Calculated properties

scalar-relativistic LDA run on single gas-phase pair of neutral Br and Lu atoms, lowest electronic state found, relative to the separate atoms (remark: not checked against measurements) finished: pair interaction energy at an interatomic distance of 0.8 Å = 503.9 eV, pair interaction energy at an interatomic distance of 0.9 Å = 311.5 eV, pair interaction energy at an interatomic distance of 1 Å = 196.2 eV, pair interaction energy at an interatomic distance of 1.1 Å = 125.2 eV, pair interaction energy at an interatomic distance of 1.2 Å = 81.57 eV, pair interaction energy at an interatomic distance of 1.3 Å = 53.45 eV
r2SCAN run on amorphous InGaZnO4 (a-InGaZnO4), O atom (bonded to 5 Zn; 3.95 Å from the defect) at interstitial H (charge +1; as a hydroxyl; nearest metals Zn at 2.3 Å, Ga at 2.4 Å, Zn at 2.8 Å, In at 3.0 Å and Ga at 3.1 Å) (remark: not checked against measurements; a learned potential made the glass; the structure isn't a minimum in HSE06; includes a lasting rearrangement of the glass; without the cell's charged background, about 0.2 eV higher per unit of positive charge; with the core hole its sign may differ) finished: initial-state ΔBE(O 1s) vs. the O mean in the defect-free film = 0.29 eV, initial-state contribution to the O 1s binding energy shift, referenced to the same atom with no defect present = 0.04 eV
optB88-vdW//r²SCAN+rVV10 run on AlN(0001) with 3/4 ML NH2 and 1/4 ML NH3 on the top-layer Al atoms, reaction N-H* + Ru(EtCp)2 → N-Ru(EtCp)* + EtCpH (Ru(EtCp)2 = bis(ethylcyclopentadienyl)ruthenium), 1.00 nm² cell (remark: not checked against measurements; the polar slab has an unscreened field) finished: E(separated products) − E(separated reactants) = 0.81 eV
B2GP-PLYP-D3(BJ)//ωB97X-D3(BJ) run on gaseous AlMe2(NSi2H6), name: (disilylamido)dimethylaluminium finished: vertical ionization energy = 9.63 eV
transition-state theory on rev-vdW-DF2//r²SCAN+rVV10 (no better than guessing on published processes) run on clean TiN(100) vs. a-Al2O3 with 7.2 OH/nm², initial uptake of bis(ethylbenzene)molybdenum after the inhibitor pyridine (100 Pa; a layer with a one-molecule gap in each cell wherever it stays), precursor at 10 Pa (remark: this method missed its lab check on sticking probabilities; first steps on ideal surfaces, not a film's selectivity; one patch of a glass that a learned potential made; the slab has a lower form; this approach missed its lab check on selectivity; uptake on Al2O3 may be too low; uptake on TiN(100) is rough) finished: log₁₀(r(TiN(100))/r(Al2O3)), T = 150 °C = -10.8
PBEsol run on polar orthorhombic (Pca21) HfO2 with In on 12.5% of the cation sites and Nb on 12.5% of the cation sites, stress-free, one quasi-random Hf24In4Nb4O64 cell, single domain, axis 1 the long one and 3 along the polarization as counted from fluorite (remark: not checked against measurements) finished: piezoelectric coefficient d33 = -2.2 pm/V, piezoelectric coefficient d31 = -6.1 pm/V, piezoelectric coefficient d32 = -1.5 pm/V, piezoelectric coefficient d15 = -4.5 pm/V, piezoelectric coefficient d24 = 8.4 pm/V, effective d33,f of a film clamped by its substrate, along c = -4.26 pm/V
r²SCAN+rVV10//rev-vdW-DF2 run on dissociation of adsorbed CF2C(O)O into adsorbed CFC(O)O and F on Ir(111) (remark: not checked against measurements) finished: ΔE_rxn (species adsorbed separately) = 0.06 eV
a collision-limit estimate on ωB97M(2)//PBE0-D3(BJ) run on gas-phase reaction SnCl3(OH) → SnCl2(OH) + Cl (remark: not checked against measurements) finished: log10 k∞ (s⁻¹), upper bound, 200 °C = -22.3, log10 k∞ (s⁻¹), upper bound, 300 °C = -15.4, log10 k∞ (s⁻¹), upper bound, 400 °C = -10.6
r²SCAN+rVV10 run on SiO2(101) (α-cristobalite, 4.9 single silanols per nm² as prepared) after adsorption of HF to a coverage of 4.9 per nm², 1.63 nm² cell finished: vacuum-level shift ΔE_vac from the unmodified surface, with the slab-interior potential as reference = 1.01 eV
scalar-relativistic r²SCAN run on single gas-phase pair of neutral He and Re atoms, lowest electronic state found, positive if the Re end is positive finished: dipole moment with the atoms 0.35 Å apart = 0.13 D, dipole moment with the atoms 0.4 Å apart = 0.19 D, dipole moment with the atoms 0.45 Å apart = 0.23 D, dipole moment with the atoms 0.5 Å apart = 0.78 D, dipole moment with the atoms 0.6 Å apart = 1.02 D, dipole moment with the atoms 0.7 Å apart = 1.15 D
r2SCAN run on diffusion of the Ni self-interstitial along the coincidence interface of NiAl(110) with Ru(0001), matched at 8:15 surface cells, rotated by 30°, Ru strained by -0.2% and -2.2% (remark: this method missed its lab check; an idealized interface; a path might leave an antisite behind) finished: migration barrier along [001] = 1.13 eV
B2GP-PLYP-D3(BJ)//ωB97X-D3(BJ) run on gas-phase dissociative electron attachment e⁻ + Ti(NMe2)(OH)3 → Ti(NMe2)(OH)2⁻ + OH (remark: not checked against measurements; a ground state's spin is unsure) finished: thermochemical threshold at 0 K = 4.59 eV
PBEsol run on pyrite-type PtSb2, r2SCAN structure (remark: it has a gap, or nearly one, in some functional, so may be no metal) finished: mean Fermi velocity vF = 4.01 ×10⁵ m/s
r²SCAN+rVV10 run on wurtzite Al0.83Sc0.17N with Ga on 33.3% of the cation sites, stress-free, one quasi-random Al24Ga16Sc8N48 cell finished: cell volume normalized per cation site = 22.55 Å³, lattice parameter ratio c/a = 1.592, u_avg (wurtzite internal parameter) = 0.3833
HSE06 on r²SCAN+rVV10 geometries run on Dy-doped layered hexagonal GaN (8.33% of cation sites, layers held flat), stress-free, one quasi-random Ga44Dy4N48 cell (remark: this method missed its lab check; 4f levels left out) finished: computed energy gap (counting any defect levels) = 2.55 eV
r²SCAN+rVV10 run on H/Si(110), reaction SiHCl(g) + H* → SiH2Cl* (insertion in a surface bond) at a surface Si atom, 1.25 nm² cell finished: bond distance of the new Si-Si bond in the product state = 2.36 Å, length of the newly formed Si-H bond in the product = 1.48 Å